First-principles data

Formula	Case	Functional	Remark	Result
gas-phase reaction Cd(NH2)2 → Cd(NH2) + NH2	-	ωB97M-V//PBE0-D3(BJ)	not checked against measurements	bond dissociation enthalpy (BDE) at 298 K 295.3 kJ mol⁻¹; Gibbs free energy of reaction at 298 K and 1 bar 250 kJ mol⁻¹; Gibbs free energy of reaction at 500 K and 1 bar 219 kJ mol⁻¹; Gibbs free energy of reaction at 700 K and 1 bar 188 kJ mol⁻¹
gas-phase reaction Y(OSiMe3)3 → Y(OSiMe3)2 + OSiMe3	-	PBE0-D3(BJ)	not checked against measurements	bond dissociation enthalpy (BDE) at 298 K 513.9 kJ mol⁻¹; reaction entropy change at 298 K, 1 bar 148 J/(mol K)
the gas-phase reaction BMe2(NEt2) → BMe(NEt2) + Me	-	ωB97M-V//PBE0-D3(BJ)	not checked against measurements	bond dissociation enthalpy (BDE) at 298 K 437.0 kJ mol⁻¹; Gibbs free energy of reaction at 298 K and 1 bar 386 kJ mol⁻¹; Gibbs free energy of reaction at 500 K and 1 bar 351 kJ mol⁻¹; Gibbs free energy of reaction at 700 K and 1 bar 316 kJ mol⁻¹
gas-phase reaction CoCp(vtms)(CO) → CoCp(CO) + SiMe3(vinyl)	vtms: vinyltrimethylsilane	ωB97M(2)//PBE0-D3(BJ)	this method missed its lab check; far from the other functionals	bond dissociation enthalpy (BDE) at 298 K 265.3 kJ mol⁻¹
gas-phase reaction AlH2(OSiMe3) → AlH2 + OSiMe3	-	ωB97M-V//PBE0-D3(BJ)	not checked against measurements	bond dissociation enthalpy (BDE) at 298 K 566.9 kJ mol⁻¹; Gibbs free energy of reaction at 298 K and 1 bar 523 kJ mol⁻¹; Gibbs free energy of reaction at 500 K and 1 bar 491 kJ mol⁻¹; Gibbs free energy of reaction at 700 K and 1 bar 459 kJ mol⁻¹
gas-phase reaction GaMe(NH2)2 → GaMe(NH2) + NH2	-	ωB97M(2)//PBE0-D3(BJ)	not checked against measurements; a structure keeps a stray imaginary mode	bond dissociation enthalpy (BDE) at 298 K 384.9 kJ mol⁻¹
gas-phase reaction ZnHPh → ZnH + Ph	-	r²SCAN-D4//PBE0-D3(BJ)	not checked against measurements	bond dissociation enthalpy (BDE) at 298 K 319.7 kJ mol⁻¹
the gas-phase reaction Ti(NMe2)3(OiPr) → Ti(NMe2)2(OiPr) + NMe2	-	ωB97M(2)//PBE0-D3(BJ)	not checked against measurements	bond dissociation enthalpy (BDE) at 298 K 332.9 kJ mol⁻¹
gas-phase reaction Rh(MeCp)(CO)2 → Rh(CO)2 + MeCp	-	r²SCAN-D4//PBE0-D3(BJ)	not checked against measurements	bond dissociation enthalpy (BDE) at 298 K 356.2 kJ mol⁻¹
the gas-phase reaction ZrBr4 → ZrBr3 + Br	-	r²SCAN-D4//PBE0-D3(BJ)	not checked against measurements	bond dissociation enthalpy (BDE) at 298 K 413.0 kJ mol⁻¹
gas-phase reaction AlEt3(NHMe2) → AlEt3 + HNMe2	-	r²SCAN-D4//PBE0-D3(BJ)	this method missed its lab check	bond dissociation enthalpy (BDE) at 298 K 117.6 kJ mol⁻¹
the gas-phase reaction Fe(C6H6)(C4H6) → Fe(C6H6) + butadiene	C4H6: butadiene	ωB97M(2)//PBE0-D3(BJ)	not checked against measurements; the functionals disagree widely; far from the other functionals	bond dissociation enthalpy (BDE) at 298 K 407.0 kJ mol⁻¹